Relaxed structures from a DFT study of these cases:
- a Zn vacancy with added H near the interface of amorphous Al2O3 on ZnO(11-20)
- a Zn vacancy near the interface of amorphous Al2O3 on ZnO(11-20)

They can include metastable forms and reference structures, such as a clean host or a free molecule. Learned potentials proposed many of the starting structures, and made any amorphous part.

A periodic cell (Al50HO139Zn63, charge +1), relaxed in r2SCAN:
253
Lattice="11.2082 0 0 0 10.4233 0 0 0 24.4161" pbc="T T T"
Zn 7.523 2.697 0.269
O 3.938 7.174 0.529
O 9.653 1.744 0.595
Zn 3.82 5.172 0.621
O 7.554 10.061 0.61
Zn 9.547 10.21 0.595
O 7.546 4.602 0.738
Zn 1.855 2.627 0.794
O 1.861 4.632 0.764
O 9.462 7.29 0.849
Zn 1.986 7.924 0.773
Zn 7.628 7.944 0.822
O 1.997 9.822 0.834
Zn 3.744 0.084 0.946
O 3.775 2.091 0.858
Zn 9.302 5.258 0.933
O 6.71 2.091 2.203
Zn 6.725 0.138 2.314
Zn 10.332 2.534 2.255
O 4.723 4.664 2.294
Zn 6.625 5.221 2.27
Zn 4.817 7.82 2.262
O 1.024 1.976 2.392
Zn 4.872 2.696 2.403
O 10.399 4.531 2.373
O 1.118 7.194 2.438
O 6.675 7.213 2.363
Zn 10.473 7.826 2.434
O 4.871 9.809 2.364
O 10.376 9.783 2.354
Zn 1.025 10.415 2.366
Zn 1.026 5.24 2.47
O 9.462 1.971 3.927
Zn 7.604 2.632 3.861
O 7.575 4.607 3.924
O 3.91 7.222 3.922
O 7.609 9.798 3.916
O 3.897 1.975 3.953
Zn 2.022 2.584 3.973
O 2.02 4.563 4.001
Zn 3.865 5.244 3.959
Zn 9.451 5.179 3.992
O 9.481 7.161 4.003
Zn 2.043 7.847 4.026
Zn 7.617 7.813 3.974
O 2.029 9.816 3.991
Zn 3.904 10.417 3.982
Zn 9.477 10.419 3.972
O 6.702 1.955 5.506
Zn 10.421 2.572 5.537
O 4.815 4.569 5.545
O 1.082 1.954 5.583
Zn 4.839 2.588 5.572
O 10.425 4.551 5.58
Zn 1.079 5.184 5.614
Zn 6.681 5.197 5.555
O 1.097 7.165 5.618
O 6.698 7.176 5.598
Zn 4.834 7.803 5.571
Zn 10.433 7.787 5.603
O 4.845 9.779 5.586
O 10.431 9.767 5.582
Zn 1.089 10.405 5.604
Zn 6.717 10.401 5.562
Zn 7.645 2.541 7.134
O 7.644 4.52 7.129
O 3.904 1.919 7.163
O 9.511 1.911 7.158
Zn 2.049 2.565 7.182
O 2.03 4.539 7.206
Zn 3.9 5.165 7.188
Zn 9.503 5.152 7.215
O 3.911 7.14 7.179
O 9.51 7.134 7.214
Zn 2.051 7.77 7.227
Zn 7.64 7.766 7.224
O 2.056 9.747 7.19
O 7.671 9.742 7.157
Zn 3.932 10.37 7.239
Zn 9.534 10.36 7.241
O 6.736 1.86 8.742
O 4.864 4.508 8.746
Zn 6.709 5.13 8.748
O 4.912 9.647 8.712
O 1.11 1.908 8.792
Zn 4.876 2.495 8.787
Zn 10.444 2.517 8.771
O 10.446 4.491 8.812
Zn 1.096 5.138 8.832
O 6.733 7.101 8.843
Zn 4.842 7.735 8.836
Zn 10.462 7.739 8.818
O 10.503 9.716 8.849
Zn 6.708 10.298 8.802
Zn 1.143 10.371 8.798
O 1.127 7.129 8.852
Zn 7.666 2.473 10.345
Zn 2.095 2.561 10.347
O 7.671 4.449 10.301
O 7.736 9.639 10.329
O 9.533 1.804 10.371
O 3.948 2.213 10.41
Zn 3.941 4.937 10.437
O 3.969 6.959 10.398
O 9.563 7.048 10.416
Zn 2.138 7.6 10.448
O 2.083 9.639 10.414
O 1.987 4.567 10.464
Zn 9.532 5.056 10.474
Zn 7.677 7.67 10.467
H 3.016 9.926 10.511
Zn 9.577 10.24 10.532
O 4.967 9.576 11.667
Zn 10.53 2.374 11.924
O 1.204 1.779 11.975
O 6.796 1.767 12.02
Zn 6.805 5.037 11.988
Zn 4.853 7.732 12.013
Zn 6.724 10.145 11.985
Zn 4.867 2.313 12.073
O 10.524 4.338 12.065
O 4.942 4.454 12.099
Zn 10.458 7.603 12.073
Zn 1.131 5.143 12.197
O 6.744 7.022 12.211
O 1.232 7.186 12.227
O 10.523 9.589 12.19
Zn 1.189 10.221 12.188
O 8.033 4.088 13.107
O 9.231 6.502 13.204
O 8.032 9.275 13.185
O 2.673 9.429 13.226
O 2.482 4.213 13.296
O 9.335 1.513 13.404
O 3.594 1.654 13.433
Al 7.762 2.403 13.391
Al 2.067 2.5 13.392
O 3.787 6.769 13.378
Al 7.844 7.551 13.546
Al 9.666 4.812 13.637
Al 4.044 5 13.567
Al 2.329 7.748 13.569
Al 9.591 9.949 13.887
Al 3.728 0.07 14.184
O 0.234 5.522 14.343
O 0.656 2.855 14.361
O 5.373 10.062 14.483
O 11.158 0.266 14.585
O 6.805 1.978 14.796
Al 10.437 1.961 14.824
O 9.982 8.353 14.802
O 4.9 4.182 14.861
O 9.556 3.684 15.059
Al 11.166 7.055 15.136
O 1.401 8.108 15.091
Al 6.765 0.242 15.343
O 7.528 7.36 15.31
Al 1.292 4.313 15.372
O 8.551 10.364 15.501
O 2.598 0.278 15.658
O 2.749 5.539 15.683
Al 1.015 9.833 15.696
Al 6.176 3.218 15.919
O 2.445 3.022 16.068
O 6.863 4.873 16.235
Al 8.994 7.843 16.239
Al 3.79 4.137 16.287
O 4.97 7.708 16.321
Al 6.328 6.553 16.403
O 10.152 1.81 16.584
O 10.302 6.685 16.624
Al 9.932 3.564 16.791
Al 3.182 1.554 16.933
O 4.706 2.643 16.91
O 0.301 4.391 16.885
O 6.335 0.06 17.044
Al 3.438 6.727 16.973
Al 9.454 0.193 17.077
O 11.136 9.753 17.192
O 7.306 2.762 17.326
O 4.526 5.355 17.49
Al 5.028 9.12 17.635
O 1.726 6.802 17.727
O 8.741 8.809 17.677
O 3.931 0.066 17.87
Al 7.409 4.595 17.909
Al 0.161 5.915 17.983
O 7.197 6.602 17.99
Al 7.016 1.274 18.2
O 9.174 4.448 18.156
O 3.873 7.89 18.406
O 2.137 1.576 18.475
O 8.67 0.752 18.605
O 2.778 4.145 18.923
Al 7.604 8.1 18.866
Al 11.105 9.04 18.854
Al 1.315 3.053 19.122
Al 4.497 4.512 19.07
O 10.684 7.317 19.122
Al 2.355 7.641 19.15
O 6.151 9.109 19.14
Al 2.832 0.124 19.228
O 6.256 4.178 19.23
O 1.631 9.234 19.316
O 10.851 2.395 19.352
O 0.38 4.761 19.413
Al 9.962 3.961 19.745
O 6.283 1.483 19.899
Al 9.675 1.27 20.08
O 10.384 9.959 20.188
O 8.641 2.785 20.324
Al 5.735 10.265 20.444
Al 6.964 3.139 20.513
O 2.183 6.643 20.503
O 8.157 7.738 20.497
Al 9.803 6.967 20.641
Al 2.319 4.804 20.696
O 3.928 10.301 20.674
O 4.19 4.736 20.817
O 1.734 3.045 20.902
O 9.471 5.241 20.912
O 6.876 4.385 21.809
O 11.029 7.642 21.775
O 6.644 9.662 21.841
O 1.38 0.159 22.04
O 10.135 1.181 21.976
Al 10.872 9.931 21.958
Al 5.288 5.088 22.127
Al 7.101 7.793 22.115
Al 1.636 1.965 22.226
O 5.457 6.849 22.155
Al 1.603 7.102 22.153
O 1.83 5.281 22.389
Al 3.14 10.117 22.351
Al 8.638 4.947 22.498
O 2.931 8.278 22.553
O 3.295 1.581 22.736
O 8.467 6.792 22.796
O 8.771 3.31 23.131
Al 10.109 2.269 23.378
Al 4.578 7.927 23.417
O 10.154 9.229 23.447
O 0.665 2.759 23.524
O 4.633 4.177 23.526
O 6.123 1.578 23.644
O 10.294 5.325 23.604
Al 10.215 7.368 23.556
O 4.513 9.817 23.594
Al 6.359 10.169 23.611
Al 4.551 2.4 23.683
Al 0.837 5.096 23.788
O 6.39 8.258 23.814
O 0.864 6.999 23.928

A periodic cell (Al50HO139Zn63, net moment 1 μB), relaxed in r2SCAN:
253
Lattice="11.2082 0 0 0 10.4233 0 0 0 24.4161" pbc="T T T"
Zn 7.525 2.708 0.264
O 3.935 7.171 0.522
O 9.652 1.741 0.592
Zn 3.818 5.171 0.631
O 7.55 10.065 0.602
Zn 9.543 10.208 0.602
O 7.535 4.628 0.687
Zn 1.854 2.628 0.795
O 1.856 4.633 0.762
O 9.459 7.296 0.847
Zn 1.988 7.928 0.784
Zn 7.623 7.953 0.835
O 1.987 9.83 0.795
O 3.773 2.089 0.852
Zn 9.289 5.265 0.948
Zn 3.734 0.083 0.955
O 6.716 2.095 2.181
Zn 6.721 0.14 2.318
Zn 10.332 2.528 2.256
O 4.721 4.656 2.29
Zn 6.628 5.213 2.252
Zn 4.817 7.816 2.273
O 4.869 9.804 2.348
O 10.374 9.779 2.349
O 1.023 1.973 2.385
Zn 4.875 2.691 2.405
O 10.395 4.527 2.366
O 1.116 7.188 2.431
O 6.672 7.21 2.359
Zn 10.472 7.825 2.441
Zn 1.024 10.409 2.351
Zn 1.021 5.236 2.478
O 3.896 1.965 3.942
O 9.459 1.963 3.921
Zn 7.6 2.624 3.856
O 7.573 4.597 3.909
O 3.904 7.208 3.914
O 7.603 9.791 3.905
Zn 2.023 2.572 3.972
O 2.016 4.552 3.998
Zn 3.866 5.232 3.962
Zn 9.444 5.17 3.996
O 9.476 7.151 3.998
Zn 2.042 7.838 4.029
Zn 7.609 7.807 3.978
O 2.023 9.806 3.971
Zn 3.901 10.405 3.984
Zn 9.469 10.409 3.974
O 6.699 1.943 5.494
Zn 10.417 2.559 5.534
O 4.809 4.548 5.543
Zn 6.674 5.181 5.547
O 1.078 1.942 5.577
Zn 4.834 2.568 5.573
O 10.422 4.537 5.578
Zn 1.075 5.173 5.614
O 1.088 7.151 5.614
O 6.692 7.159 5.594
Zn 4.829 7.795 5.573
Zn 10.425 7.779 5.601
O 4.832 9.765 5.577
O 10.424 9.757 5.579
Zn 1.084 10.39 5.588
Zn 6.7 10.385 5.563
Zn 7.632 2.525 7.125
O 7.638 4.505 7.126
O 3.9 1.907 7.165
O 9.504 1.901 7.155
Zn 2.049 2.549 7.173
O 2.024 4.524 7.208
Zn 9.491 5.141 7.208
Zn 3.898 5.151 7.187
O 3.902 7.121 7.176
O 9.499 7.121 7.212
Zn 2.051 7.76 7.219
Zn 7.625 7.762 7.219
O 2.041 9.733 7.179
O 7.65 9.731 7.16
Zn 9.504 10.348 7.23
Zn 3.93 10.345 7.257
O 6.73 1.858 8.745
Zn 6.7 5.119 8.739
O 1.1 1.903 8.791
Zn 4.861 2.477 8.79
Zn 10.435 2.511 8.759
O 4.857 4.496 8.754
O 10.438 4.485 8.813
Zn 1.09 5.132 8.824
Zn 4.84 7.743 8.823
Zn 10.454 7.731 8.805
O 4.854 9.66 8.787
O 10.482 9.708 8.847
Zn 6.659 10.292 8.806
Zn 1.115 10.365 8.763
O 1.117 7.122 8.852
O 6.729 7.088 8.85
Zn 7.659 2.475 10.33
Zn 2.092 2.562 10.331
O 7.668 4.451 10.307
O 7.719 9.64 10.343
O 9.525 1.804 10.374
O 3.945 2.232 10.433
Zn 3.935 4.931 10.431
O 3.96 6.959 10.413
O 9.564 7.048 10.423
Zn 2.138 7.601 10.431
Zn 7.68 7.676 10.445
O 2.062 9.644 10.393
H 2.994 9.941 10.41
O 1.976 4.572 10.469
Zn 9.53 5.057 10.467
Zn 9.565 10.239 10.519
O 4.994 9.571 11.746
Zn 10.525 2.38 11.914
O 1.197 1.785 11.974
O 6.794 1.786 12.033
Zn 6.805 5.038 11.982
Zn 4.868 7.666 12.007
Zn 6.786 10.186 12.006
Zn 4.863 2.347 12.085
O 10.522 4.343 12.073
O 4.938 4.477 12.121
Zn 10.462 7.614 12.064
Zn 1.132 5.154 12.187
O 6.753 7.025 12.223
O 1.232 7.198 12.234
O 10.525 9.599 12.196
Zn 1.198 10.226 12.161
O 8.03 4.107 13.126
O 9.245 6.515 13.221
O 8.04 9.277 13.209
O 2.677 9.445 13.228
O 2.474 4.225 13.311
O 9.332 1.522 13.412
O 3.587 1.671 13.45
Al 7.764 2.421 13.401
Al 2.058 2.511 13.38
O 3.782 6.779 13.412
Al 9.67 4.82 13.642
Al 4.035 5.011 13.586
Al 7.851 7.552 13.551
Al 2.33 7.765 13.568
Al 9.6 9.955 13.891
Al 3.716 0.088 14.2
O 0.661 2.856 14.371
O 0.236 5.523 14.353
O 5.372 10.077 14.451
O 11.156 0.275 14.597
O 6.803 1.986 14.802
Al 10.437 1.968 14.829
O 9.99 8.366 14.817
O 4.891 4.183 14.878
O 9.558 3.689 15.065
Al 11.167 7.058 15.136
O 1.402 8.114 15.096
Al 6.76 0.245 15.336
O 7.532 7.362 15.317
Al 1.294 4.315 15.377
O 8.547 10.372 15.509
O 2.595 0.278 15.674
O 2.747 5.536 15.7
Al 1.01 9.834 15.702
Al 6.169 3.221 15.925
O 2.437 3.024 16.095
O 6.86 4.875 16.242
Al 8.998 7.849 16.243
Al 3.783 4.136 16.306
O 4.972 7.711 16.328
Al 6.33 6.557 16.409
O 10.152 1.816 16.59
O 10.304 6.689 16.627
Al 9.932 3.569 16.795
Al 3.176 1.557 16.949
O 4.703 2.642 16.922
O 0.298 4.396 16.89
O 6.324 0.063 17.037
Al 3.436 6.728 16.979
Al 9.452 0.199 17.081
O 11.132 9.755 17.198
O 7.3 2.764 17.331
O 4.525 5.358 17.502
Al 5.024 9.123 17.64
O 1.723 6.804 17.734
O 8.739 8.809 17.681
O 3.927 0.067 17.882
Al 7.405 4.593 17.916
Al 0.157 5.916 17.989
O 7.192 6.603 17.997
Al 7.009 1.273 18.201
O 9.171 4.451 18.159
O 3.869 7.892 18.41
O 2.132 1.574 18.489
O 8.663 0.752 18.606
O 2.777 4.144 18.93
Al 7.601 8.102 18.868
Al 11.098 9.034 18.857
Al 1.311 3.054 19.13
Al 4.495 4.514 19.082
O 10.675 7.312 19.129
O 6.15 9.114 19.139
Al 2.827 0.121 19.241
O 6.253 4.177 19.237
Al 2.353 7.64 19.156
O 1.625 9.231 19.318
O 10.848 2.395 19.354
O 0.376 4.759 19.416
Al 9.956 3.96 19.752
O 6.278 1.483 19.9
Al 9.672 1.269 20.084
O 10.378 9.957 20.184
O 8.635 2.783 20.315
Al 5.732 10.266 20.449
Al 6.963 3.139 20.525
O 2.182 6.641 20.506
O 8.152 7.742 20.496
Al 2.317 4.803 20.707
Al 9.793 6.966 20.656
O 3.927 10.296 20.678
O 4.188 4.739 20.824
O 1.732 3.046 20.907
O 9.467 5.238 20.918
O 6.874 4.386 21.814
O 11.032 7.654 21.771
O 6.647 9.662 21.839
O 1.38 0.154 22.026
O 10.136 1.175 21.969
Al 10.871 9.924 21.956
Al 5.288 5.087 22.137
Al 7.101 7.795 22.12
Al 1.634 1.959 22.228
O 5.458 6.849 22.152
Al 1.601 7.106 22.158
O 1.819 5.283 22.391
Al 3.138 10.114 22.361
Al 8.644 4.945 22.52
O 2.933 8.276 22.546
O 3.295 1.577 22.73
O 8.48 6.802 22.781
O 8.781 3.3 23.112
Al 10.109 2.26 23.378
Al 4.579 7.927 23.42
O 10.149 9.232 23.444
O 0.664 2.742 23.523
O 4.623 4.174 23.524
O 6.121 1.581 23.624
O 10.291 5.331 23.607
Al 10.211 7.376 23.564
O 4.516 9.814 23.589
Al 6.358 10.171 23.613
Al 4.549 2.397 23.682
Al 0.832 5.112 23.798
O 6.393 8.256 23.81
O 0.863 7.008 23.926

A periodic cell (Al50HO139Zn63, net moment 1 μB), relaxed in r2SCAN:
253
Lattice="11.2082 0 0 0 10.4233 0 0 0 24.4161" pbc="T T T"
Zn 7.537 2.701 0.256
O 3.948 7.167 0.518
O 9.668 1.735 0.583
Zn 3.833 5.165 0.623
O 7.56 10.06 0.596
Zn 9.553 10.202 0.589
O 7.546 4.615 0.699
O 3.784 2.085 0.839
Zn 1.865 2.621 0.779
O 1.869 4.625 0.754
O 9.472 7.288 0.843
Zn 1.997 7.923 0.776
Zn 7.636 7.946 0.832
O 1.992 9.825 0.788
Zn 3.74 0.076 0.936
Zn 9.301 5.258 0.941
O 6.72 2.095 2.177
Zn 10.339 2.532 2.246
Zn 6.721 0.14 2.305
O 4.725 4.662 2.296
Zn 6.635 5.216 2.253
Zn 4.822 7.817 2.275
O 4.869 9.806 2.341
O 10.376 9.779 2.34
Zn 1.026 10.41 2.339
O 1.03 1.976 2.372
Zn 4.88 2.695 2.392
O 10.404 4.531 2.37
O 1.126 7.19 2.428
O 6.679 7.214 2.359
Zn 10.479 7.825 2.44
Zn 1.032 5.238 2.468
Zn 7.601 2.635 3.848
O 3.898 1.979 3.934
O 9.46 1.974 3.911
O 7.574 4.608 3.92
O 3.91 7.22 3.927
O 7.596 9.805 3.903
Zn 2.023 2.584 3.958
O 2.021 4.564 4.001
Zn 3.87 5.244 3.97
Zn 9.449 5.182 3.995
O 9.477 7.161 3.998
Zn 2.043 7.849 4.029
Zn 7.61 7.821 3.979
O 2.021 9.816 3.961
Zn 3.896 10.414 3.973
Zn 9.464 10.419 3.955
O 6.695 1.969 5.494
Zn 10.419 2.578 5.52
O 1.077 1.957 5.56
Zn 4.829 2.597 5.555
O 4.807 4.581 5.574
O 10.421 4.555 5.587
Zn 1.077 5.192 5.617
Zn 6.677 5.209 5.551
O 1.093 7.168 5.618
O 6.689 7.184 5.599
Zn 4.823 7.817 5.593
Zn 10.425 7.79 5.605
O 4.815 9.789 5.578
O 10.416 9.769 5.558
Zn 1.076 10.402 5.578
Zn 6.682 10.407 5.552
O 9.504 1.93 7.144
Zn 7.645 2.565 7.108
O 7.624 4.544 7.15
O 7.632 9.757 7.149
O 3.895 1.951 7.16
Zn 2.033 2.574 7.156
O 2.033 4.549 7.211
Zn 3.892 5.2 7.212
Zn 9.498 5.16 7.223
O 9.496 7.136 7.216
O 3.914 7.169 7.227
Zn 2.039 7.783 7.239
Zn 7.627 7.785 7.225
O 2.021 9.755 7.165
Zn 9.492 10.372 7.197
Zn 3.898 10.374 7.254
O 6.745 1.92 8.749
Zn 4.907 2.562 8.703
O 1.109 1.928 8.772
Zn 10.441 2.514 8.758
O 4.819 4.521 8.831
O 10.446 4.493 8.828
Zn 1.107 5.132 8.848
Zn 6.681 5.176 8.75
Zn 10.48 7.755 8.806
O 10.404 9.724 8.809
O 4.854 9.809 8.815
Zn 6.687 10.346 8.789
Zn 1.095 10.354 8.794
O 1.13 7.099 8.862
O 6.688 7.141 8.854
Zn 4.825 7.894 8.859
H 3.98 0.919 10.285
Zn 2.059 2.518 10.348
Zn 7.693 2.534 10.327
O 7.644 4.507 10.322
O 9.531 1.814 10.378
O 3.987 1.894 10.385
O 9.534 7.071 10.402
Zn 2.127 7.835 10.418
O 1.857 9.699 10.386
O 7.662 9.666 10.381
O 2.061 4.494 10.459
Zn 9.523 5.085 10.467
Zn 3.919 5.174 10.455
O 3.975 7.144 10.492
Zn 7.661 7.691 10.452
Zn 9.553 10.235 10.51
Zn 10.536 2.381 11.929
O 1.213 1.814 11.996
O 6.792 1.841 12.01
Zn 6.786 5.088 12.005
Zn 10.459 7.602 12.046
Zn 6.794 10.236 12.018
Zn 4.897 2.435 12.146
O 10.511 4.349 12.062
O 4.892 4.469 12.09
Zn 4.849 7.822 12.129
Zn 1.127 10.216 12.058
Zn 1.14 5.114 12.154
O 1.19 7.125 12.208
O 6.718 7.076 12.249
O 10.418 9.581 12.221
O 4.997 9.739 12.48
O 8.007 4.129 13.132
O 9.214 6.519 13.202
O 2.531 9.402 13.201
O 2.455 4.201 13.336
O 7.951 9.329 13.331
O 9.326 1.533 13.403
O 3.621 1.653 13.384
Al 7.774 2.438 13.396
O 3.737 6.773 13.411
Al 2.069 2.467 13.451
Al 2.252 7.723 13.539
Al 9.665 4.828 13.643
Al 4.003 5.018 13.603
Al 7.841 7.572 13.586
Al 9.592 9.938 13.912
Al 3.793 10.404 13.941
O 0.625 2.851 14.36
O 0.211 5.514 14.356
O 11.145 0.26 14.592
O 5.342 9.998 14.681
O 6.799 1.943 14.771
Al 10.424 1.947 14.831
O 4.915 4.169 14.844
O 9.947 8.337 14.835
O 9.539 3.683 15.066
Al 11.143 7.045 15.145
O 1.378 8.075 15.097
Al 1.305 4.308 15.338
O 7.526 7.332 15.342
Al 6.847 0.219 15.354
O 8.613 10.412 15.543
O 2.627 0.264 15.563
Al 1.056 9.825 15.648
O 2.772 5.512 15.682
Al 6.184 3.184 15.913
O 2.469 2.988 15.985
O 6.879 4.834 16.238
Al 3.801 4.105 16.28
O 4.982 7.671 16.315
Al 8.99 7.799 16.28
Al 6.325 6.505 16.423
O 10.204 1.825 16.603
O 10.306 6.651 16.642
Al 3.199 1.498 16.846
Al 9.973 3.572 16.782
O 4.713 2.612 16.883
O 0.346 4.381 16.88
O 6.373 0.03 17.044
Al 3.456 6.705 16.965
Al 9.525 0.202 17.093
O 11.178 9.742 17.184
O 7.316 2.723 17.316
O 4.56 5.333 17.474
Al 5.047 9.092 17.612
O 1.754 6.789 17.724
O 8.767 8.79 17.697
O 3.938 0.026 17.819
Al 7.435 4.545 17.904
Al 0.195 5.9 17.985
O 7.22 6.576 17.993
Al 7.052 1.24 18.203
O 9.199 4.421 18.155
O 2.161 1.559 18.417
O 3.906 7.859 18.406
O 8.709 0.738 18.608
Al 11.134 9.02 18.843
O 2.803 4.126 18.89
Al 7.618 8.079 18.868
Al 1.347 3.024 19.098
Al 4.519 4.494 19.061
O 10.715 7.297 19.124
Al 2.386 7.63 19.145
O 6.165 9.09 19.131
Al 2.856 0.114 19.189
O 6.275 4.145 19.223
O 1.661 9.221 19.304
O 10.884 2.376 19.362
O 0.413 4.74 19.412
Al 9.99 3.941 19.748
O 6.312 1.459 19.893
Al 9.705 1.252 20.087
O 10.414 9.94 20.177
O 8.663 2.768 20.312
Al 5.751 10.245 20.436
Al 6.988 3.118 20.517
O 2.199 6.629 20.492
O 8.175 7.724 20.494
Al 9.821 6.955 20.642
O 3.945 10.293 20.645
Al 2.323 4.79 20.676
O 4.201 4.73 20.8
O 1.778 3.018 20.876
O 9.497 5.226 20.91
O 6.889 4.372 21.799
O 11.05 7.644 21.766
O 6.661 9.646 21.83
O 1.399 0.143 22.022
O 10.149 1.155 21.967
Al 10.894 9.904 21.95
Al 5.3 5.075 22.116
O 5.474 6.835 22.145
Al 1.62 7.091 22.144
Al 7.118 7.779 22.116
Al 1.658 1.948 22.209
Al 3.158 10.102 22.333
O 1.824 5.264 22.368
Al 8.664 4.936 22.506
O 2.953 8.263 22.529
O 3.317 1.565 22.714
O 8.492 6.784 22.782
O 8.796 3.293 23.105
Al 10.125 2.25 23.367
Al 4.594 7.917 23.411
O 10.166 9.218 23.44
O 0.682 2.736 23.5
O 4.636 4.168 23.511
O 6.136 1.572 23.616
O 10.307 5.32 23.604
Al 10.228 7.362 23.559
O 4.529 9.804 23.574
Al 6.371 10.161 23.602
Al 4.565 2.39 23.669
Al 0.849 5.098 23.784
O 6.407 8.245 23.805
O 0.884 6.994 23.914
